When nickel diffusion via vacancies in CoSi2 in #225 (starting from Ni on Si's site and a vacancy of Si, whose lowest pair has Ni moved to Co's site) is calculated with DFT (r2SCAN), the nickel Bader net charge in the minimum-energy state is -0.70 e, the magnetic moment of the nickel atom in the minimum-energy configuration is 0 μ_B, the relaxation volume in the lowest-energy state is -6.8 Å³, the shortest Ni-Si distance in the lowest-energy state is 2.27 Å and the shortest Ni-Co distance in the lowest-energy state is 2.61 Å.